Compound & Space group & Case & Theory & Remark & Result \\
\hline
ScCu5 & F-43m & Ti dopant on a Sc site, 1/4 substitution & r²SCAN & - & cell parameter a 6.784 angstrom; average distance from the dopant site to its 16 nearest neighbors 2.808 angstrom; volume change per atom -1.303 % \\
Pb3SnSe2Te2 & P4mm & Sb dopant on a Sn site, 1/4 substitution & r2SCAN+rVV10 & - & cell parameter a 4.438 angstrom; lattice constant c 12.77 angstrom; average distance from the dopant site to its 6 nearest neighbors 3.111 angstrom; volume change per atom -0.306 % \\
FrScSe2 & P63/mmc & As dopant on a Se site, 1/16 substitution & r²SCAN & - & cell parameter a 4.083 angstrom; lattice constant c 16.74 angstrom; average distance from the dopant site to its 3 nearest neighbors 2.742 angstrom; volume change per atom 0.429 % \\
Ag2CdO4 & I41/a & - & HSE06 & - & cell parameter a 5.904 angstrom; lattice constant c 9.981 angstrom; mass per unit volume 7.487 g/cm^3; average nearest-neighbor distance 2.044 angstrom; average nearest-neighbor distance around Ag (CN = 4) 1.982 angstrom \\
Fe3Nb3SO11 & P1 & short dopant–dopant distance & PBEsol & not the ground state & cell parameter a 7.669 angstrom; lattice constant b 8.125 angstrom; lattice constant c 8.723 angstrom; shortest S–S distance 2.084 angstrom \\
Y4S3O4 & Amm2 & F substituting for O (site 2 of 3), 1 in 12 & r²SCAN & - & cell parameter a 8.233 angstrom; lattice constant b 3.756 angstrom; lattice constant c 11.99 angstrom; average distance from the dopant site to its 4 nearest neighbors 2.411 angstrom; volume change per atom -0.321 % \\
MgAg2Sn & P4/mmm & Al dopant on a Sn site, 1/8 substitution & r²SCAN & - & cell parameter a 4.274 angstrom; lattice constant c 4.191 angstrom; average distance from the dopant site to its 12 nearest neighbors 2.930 angstrom; volume change per atom -1.231 % \\
Pb3CdS2Se2 & R-3m & Ag dopant on a Cd site, 1/4 substitution & r²SCAN & - & cell parameter a 4.192 angstrom; lattice constant c 41.10 angstrom; average distance from the dopant site to its 6 nearest neighbors 2.856 angstrom; volume change per atom -0.700 % \\
Ag2Bi2O2SSe & P4mm & P substituting for Se, 1 in 4 & r2SCAN+D3(BJ) & - & cell parameter a 3.940 angstrom; lattice constant c 9.279 angstrom; average distance from the dopant site to its 4 nearest neighbors 2.598 angstrom; volume change per atom -0.552 % \\
InSbTe4 & C2/m & - & PBEsol & - & cell parameter a 13.33 angstrom; lattice constant b 4.324 angstrom; lattice constant c 7.512 angstrom; mass per unit volume 6.880 g/cm^3; average nearest-neighbor distance 3.015 angstrom; angle β between the conventional lattice vectors a and c 123.6 deg \\
Sn3Ge4 & P-1 & Sb dopant on a Sn site (site 3 of 3), 1/12 substitution & r²SCAN & - & cell parameter a 4.320 angstrom; lattice constant b 7.443 angstrom; lattice constant c 12.90 angstrom; average distance from the dopant site to its 4 nearest neighbors 2.703 angstrom; volume change per atom 1.063 % \\
Cd2ZnS2Te & P3m1 & In dopant on a Cd site (site 4 of 4), 25% In substitution & r²SCAN & - & cell parameter a 4.275 angstrom; lattice constant c 20.60 angstrom; average distance from the dopant site to its 4 nearest neighbors 2.618 angstrom; volume change per atom 2.828 % \\
Ge3Si2 & Imm2 & - & r²SCAN & - & cell parameter a 3.938 angstrom; lattice constant b 3.940 angstrom; lattice constant c 27.85 angstrom; mass per unit volume 4.212 g/cm^3; average nearest-neighbor distance 2.400 angstrom; average nearest-neighbor distance around Ge (CN = 4) 2.423 angstrom \\
La2Pd3ZnSn4 & C222 & Ge dopant on a Sn site (site 1 of 3), 1/12 substitution & PBEsol & - & cell parameter a 6.372 angstrom; lattice constant b 6.370 angstrom; lattice constant c 10.81 angstrom; average distance from the dopant site to its 4 nearest neighbors 2.527 angstrom; volume change per atom -1.042 % \\
MnSb4Se7 & C2/m & As dopant on a Se site (next to 1 Mn and 3 Sb), 1/21 substitution & PBEsol & not the ground state & cell parameter a 13.15 angstrom; lattice constant b 3.965 angstrom; lattice constant c 12.05 angstrom; average distance from the dopant site to its 4 nearest neighbors 2.659 angstrom; volume change per atom -0.165 % \\
ZrSnS4 & P21/m & - & HSE06+D3 & - & cell parameter a 6.071 angstrom; lattice constant b 3.646 angstrom; lattice constant c 12.73 angstrom; mass per unit volume 3.987 g/cm^3; average nearest-neighbor distance 2.532 angstrom; angle β between the conventional lattice vectors a and c 90.60 deg \\
Mg2Ga9Al & P4/mmm & - & r²SCAN & doubtful: the k-mesh, or the interpolation on it, may be too coarse & cell parameter a 4.140 angstrom; lattice constant c 12.28 angstrom \\
Fe2P-type Pd2Ge & - & Ag dopant on a Pd site (11-fold site), 8.33% Ag substitution & r²SCAN & - & cell parameter a 6.720 angstrom; lattice constant c 3.490 angstrom; average distance from the dopant site to its 11 nearest neighbors 2.835 angstrom; volume change per atom 1.144 % \\
CuAuSn & I4/mmm & Li dopant on a Cu site, 1/10 substitution & r²SCAN & - & cell parameter a 4.116 angstrom; lattice constant c 12.83 angstrom; average distance from the dopant site to its 12 nearest neighbors 2.815 angstrom; volume change per atom 0.162 % \\
Y6PdNi & Pmc21 & Sc dopant on an Y site (site 2 of 4), 1/24 substitution & r²SCAN & - & cell parameter a 9.723 angstrom; lattice constant b 6.454 angstrom; lattice constant c 6.901 angstrom; average distance from the dopant site to its 2 nearest neighbors 2.703 angstrom; volume change per atom -0.974 % \\
Mn3Cr5Fe3Si5 & R3m & - & r²SCAN & doubtful & cell parameter a 8.112 angstrom; lattice constant c 9.966 angstrom; mass per unit volume 6.428 g/cm^3; average nearest-neighbor distance 2.442 angstrom; average nearest-neighbor distance around Cr (CN = 14) 2.654 angstrom \\
SrAgVO4 & P21/m & - & PBEsol & - & cell parameter a 5.675 angstrom; lattice constant b 6.155 angstrom; lattice constant c 6.605 angstrom \\
SnSi5C6 & Pmm2 & - & HSE06 & - & cell parameter a 3.149 angstrom; lattice constant b 9.487 angstrom; lattice constant c 4.452 angstrom \\
Mg3AlPb11S15 & Cm & - & PBEsol & - & cell parameter a 6.985 angstrom; lattice constant b 11.93 angstrom; lattice constant c 16.96 angstrom \\
SrPd2SiAs & I4mm & - & r²SCAN & - & cell parameter a 4.320 angstrom; lattice constant c 10.18 angstrom \\
Sc4AuZn3 & P4/mmm & Mg substituting for Zn (site 3 of 3), 1 in 12 & r²SCAN & - & cell parameter a 4.751 angstrom; lattice constant c 6.691 angstrom; average distance from the dopant site to its 8 nearest neighbors 2.984 angstrom; volume change per atom 1.268 % \\
PdTe2 & P-3m1 & Be substituting for Pd, 1 in 9 & r²SCAN & - & cell parameter a 4.044 angstrom; lattice constant c 5.234 angstrom; average distance from the dopant site to its 6 nearest neighbors 2.642 angstrom; volume change per atom -1.010 % \\
Pb3SnS2Se2 & P-1 & - & r²SCAN & - & cell parameter a 9.549 angstrom; lattice constant b 9.554 angstrom; lattice constant c 11.30 angstrom \\
BaInO3 & Pm-3m & Cd dopant on an In site, 1/7 substitution & r²SCAN & - & cell parameter a 4.214 angstrom; average distance from the dopant site to its 6 nearest neighbors 2.093 angstrom; volume change per atom -0.308 % \\
ordered InP0.5As0.25Sb0.25 & P3m1 & Ga dopant on an In site (next to 3 P and 1 Sb), 1/16 substitution & r²SCAN & - & cell parameter a 4.295 angstrom; lattice constant c 14.18 angstrom; average distance from the dopant site to its 4 nearest neighbors 2.531 angstrom; volume change per atom -1.283 % \\
ordered In0.75Ga0.25Sb & Cm & Se dopant on a Sb site (site 6 of 8), 1/24 substitution & r²SCAN & - & cell parameter a 7.912 angstrom; lattice constant b 4.564 angstrom; lattice constant c 29.88 angstrom; average distance from the dopant site to its 4 nearest neighbors 2.740 angstrom; volume change per atom -0.258 % \\
ZrCu2Zn10 & P-1 & Mg dopant on a Zn site (10-fold site), 1/20 substitution & r²SCAN & - & cell parameter a 5.023 angstrom; lattice constant b 6.558 angstrom; lattice constant c 6.636 angstrom; average distance from the dopant site to its 10 nearest neighbors 2.633 angstrom; volume change per atom 1.702 % \\